Computed values

When Zr3Pd2In3 (space group P-62m) is calculated with r²SCAN, the bulk elastic modulus is 118 GPa.
When Ti2BC (space group Cmcm) is calculated with r²SCAN, the bulk elastic modulus is 226 GPa.
When Sc4Ru3Pt (space group R-3m) is calculated with r²SCAN, the bulk elastic modulus is 155 GPa.
When orthorhombic ordered Ba₁.₅Ca₀.₅Sn (space group No. 72) is calculated with r²SCAN, the bulk elastic modulus is 20 GPa.